First-principles data

Formula; Case; Method; Remark; Peak total electron-impact ionization cross section [Å²]; Electron energy at the peak of the ionization cross section [eV]
gaseous MoO2H; name: hydridodioxomolybdenum; binary-encounter-Bethe (BEB) theory on Hartree-Fock orbitals with an ωB97M-V threshold; "not checked against measurements; Hartree-Fock's electronic state may differ from DFT's"; 7.13; 90
gaseous SbOF2; name: difluorooxoantimony; binary-encounter-Bethe (BEB) theory on Hartree-Fock orbitals with an ωB97M-V threshold; not checked against measurements; 6.26; 101
gaseous In(OiPr); name: isopropoxoindium; binary-encounter-Bethe (BEB) theory on Hartree-Fock orbitals with an ωB97M-V threshold; not checked against measurements; 13.7; 78
gaseous Si(NEt2)(OMe)3; name: (diethylamino)trimethoxysilane; binary-encounter-Bethe (BEB) theory on Hartree-Fock orbitals with an ωB97M-V threshold; not checked against measurements; 27.5; 82
gaseous WCl5(OEt); name: pentachloro(ethoxo)tungsten; binary-encounter-Bethe (BEB) theory on Hartree-Fock orbitals with an ωB97M-V threshold; "not checked against measurements; Hartree-Fock's electronic state may differ from DFT's"; 24.8; 76
gaseous NbMe; name: methylniobium; binary-encounter-Bethe (BEB) theory on Hartree-Fock orbitals with an ωB97M-V threshold; "not checked against measurements; Hartree-Fock's electronic state may differ from DFT's"; 9.77; 59
gaseous SnH2(SiH3); name: dihydrido(silyl)tin; binary-encounter-Bethe (BEB) theory on Hartree-Fock orbitals with an ωB97M-V threshold; not checked against measurements; 9.77; 54
gaseous SiCl2Br; name: bromodichlorosilyl radical; binary-encounter-Bethe (BEB) theory on Hartree-Fock orbitals with an ωB97M-V threshold; not checked against measurements; 12.6; 66
gaseous GaCl(OEt); name: chloro(ethoxo)gallium; binary-encounter-Bethe (BEB) theory on Hartree-Fock orbitals with an ωB97M-V threshold; not checked against measurements; 12.5; 78
gaseous SnH2(tBu); name: (tert-butyl)dihydridotin; binary-encounter-Bethe (BEB) theory on Hartree-Fock orbitals with an ωB97M-V threshold; not checked against measurements; 15.6; 66
gaseous HfCpBr; name: bromo(cyclopentadienyl)hafnium; binary-encounter-Bethe (BEB) theory on Hartree-Fock orbitals with an ωB97M-V threshold; "not checked against measurements; Hartree-Fock's electronic state may differ from DFT's; a ground state's spin is unsure; spin-contaminated"; 19.8; 66
gaseous SiMe3(OtBu); name: (tert-butoxy)trimethylsilane; binary-encounter-Bethe (BEB) theory on Hartree-Fock orbitals with an ωB97M-V threshold; not checked against measurements; 23.3; 76
gaseous TiCl3(acac); name: (acetylacetonato)trichlorotitanium; binary-encounter-Bethe (BEB) theory on Hartree-Fock orbitals with an ωB97M-V threshold; "not checked against measurements; Hartree-Fock's electronic state may differ from DFT's"; 24.8; 79
gaseous TiCp(OH); name: (cyclopentadienyl)(hydroxo)titanium; binary-encounter-Bethe (BEB) theory on Hartree-Fock orbitals with an ωB97M-V threshold; "not checked against measurements; Hartree-Fock's electronic state may differ from DFT's"; 16.3; 76
gaseous HfCl3(NHMe); name: trichloro(methylamido)hafnium; binary-encounter-Bethe (BEB) theory on Hartree-Fock orbitals with an ωB97M-V threshold; "not checked against measurements; Hartree-Fock's electronic state may differ from DFT's"; 17.4; 74
gaseous Hf(CH2Ph)Cl3; name: (benzyl)trichlorohafnium; binary-encounter-Bethe (BEB) theory on Hartree-Fock orbitals with an ωB97M-V threshold; "not checked against measurements; Hartree-Fock's electronic state may differ from DFT's"; 27.0; 74
gaseous IrHCl3; name: trichlorohydridoiridium; binary-encounter-Bethe (BEB) theory on Hartree-Fock orbitals with an ωB97M-V threshold; "not checked against measurements; its ionization threshold is unsure; Hartree-Fock's electronic state may differ from DFT's"; 13.9; 75
gaseous TaF5(py); name: pentafluoro(pyridine)tantalum; binary-encounter-Bethe (BEB) theory on Hartree-Fock orbitals with an ωB97M-V threshold; "not checked against measurements; Hartree-Fock's electronic state may differ from DFT's"; 17.9; 102
gaseous Ti(NH3); name: amminetitanium; binary-encounter-Bethe (BEB) theory on Hartree-Fock orbitals with an ωB97M-V threshold; "not checked against measurements; Hartree-Fock's electronic state may differ from DFT's"; 9.79; 40
gaseous RuO2I2; name: diiododioxoruthenium; binary-encounter-Bethe (BEB) theory on Hartree-Fock orbitals with an ωB97M-V threshold; "not checked against measurements; its ionization threshold is unsure; Hartree-Fock's electronic state may differ from DFT's"; 15.4; 70
gaseous AsBr; name: arsenic monobromide; binary-encounter-Bethe (BEB) theory on Hartree-Fock orbitals with an ωB97M-V threshold; not checked against measurements; 8.28; 56
gaseous HfCpF3; name: (cyclopentadienyl)trifluorohafnium; binary-encounter-Bethe (BEB) theory on Hartree-Fock orbitals with an ωB97M-V threshold; "not checked against measurements; Hartree-Fock's electronic state may differ from DFT's"; 15.5; 92
gaseous GaH3(NMe3); name: trihydrido(trimethylamine)gallium; binary-encounter-Bethe (BEB) theory on Hartree-Fock orbitals with an ωB97M-V threshold; not checked against measurements; 14.4; 75
gaseous PbH2; name: lead dihydride; binary-encounter-Bethe (BEB) theory on Hartree-Fock orbitals with an ωB97M-V threshold; "not checked against measurements; too low, as an outer core shell is left out"; 5.87; 47
gaseous GaMe; name: methylgallium; binary-encounter-Bethe (BEB) theory on Hartree-Fock orbitals with an ωB97M-V threshold; not checked against measurements; 6.77; 65
gaseous GeCl(OH)2; name: chlorodihydroxogermanium; binary-encounter-Bethe (BEB) theory on Hartree-Fock orbitals with an ωB97M-V threshold; not checked against measurements; 9.19; 80
gaseous Si(OEt)3; name: triethoxosilicon; binary-encounter-Bethe (BEB) theory on Hartree-Fock orbitals with an ωB97M-V threshold; not checked against measurements; 22.7; 82
gaseous ZnMeI; name: iodo(methyl)zinc; binary-encounter-Bethe (BEB) theory on Hartree-Fock orbitals with an ωB97M-V threshold; not checked against measurements; 11.3; 62
gaseous Si(allyl)(OMe)3; name: (allyl)trimethoxysilane; binary-encounter-Bethe (BEB) theory on Hartree-Fock orbitals with an ωB97M-V threshold; not checked against measurements; 22.0; 82
gaseous MgH2; name: magnesium dihydride; binary-encounter-Bethe (BEB) theory on Hartree-Fock orbitals with an ωB97M-V threshold; not checked against measurements; 4.40; 46
gaseous GeH2(NCMe); name: (acetonitrile)dihydridogermanium; binary-encounter-Bethe (BEB) theory on Hartree-Fock orbitals with an ωB97M-V threshold; not checked against measurements; 11.0; 63
gaseous V(OMe); name: methoxovanadium; binary-encounter-Bethe (BEB) theory on Hartree-Fock orbitals with an ωB97M-V threshold; "not checked against measurements; Hartree-Fock's electronic state may differ from DFT's"; 8.50; 74